Computed values

compound, space group, case, method, remark, result
GdCuSTe, No. 166, "+1% strain along the [0001] axis, no transverse cell relaxation", PBEsol, -, m_h* (harmonic average over directions) 0.528 m_e; largest local magnetic moment (spin contribution) 6.749 Bohr magnetons; ΔE vs. the undeformed cell 0.537 meV per atom; uniaxial stress σ (positive in tension) 0.915 GPa
K2PdHg2Cl8, No. 12, "+3% (100) biaxial strain, out-of-plane dimension fixed", GLLB-SC, doubtful, m_h* (harmonic average over directions) 4.651 m_e
Ba2TiGeO6, P4/mmm, -, MS1, doubtful, m_h* (harmonic average over directions) 1.164 m_e
SiCl2F3I, Cmce, at 0.5 GPa, rVV10, -, m_h* (harmonic average over directions) 1.238 m_e
KLaHfTiO6, No. 216, -, LDA, doubtful, m_h* (harmonic average over directions) 1.260 m_e
MgPb2Sn2Te5, No. 160, -, mBEEF, -, m_h* (harmonic average over directions) 0.097 m_e
NaBiSn2O6, No. 12, -, PBEsol, -, m_h* (harmonic average over directions) 2.933 m_e; shear modulus (VRH average) 29.16 GPa; polycrystalline Young's modulus (Hill) 72.12 GPa; isotropic Poisson ratio (VRH) 0.237; aggregate compressional wave velocity V_P 3.836 km/s
ScAsS4, I-4, -, LDA, -, m_h* (harmonic average over directions) 0.740 m_e
moganite (SiO2), No. 15, "biaxial ε_∥ = +0.8%, (010) plane", PBEsol, doubtful, m_h* (harmonic average over directions) 2.934 m_e
iodide of Millon's base (Hg2NI), -, -, r²SCAN, -, m_h* (harmonic average over directions) 0.603 m_e
Sn7S5SeTe, R3m, -, GAM, doubtful, m_h* (harmonic average over directions) 0.267 m_e
AgAlGeS4, No. 5, -, r²SCAN, doubtful, m_h* (harmonic average over directions) 2.245 m_e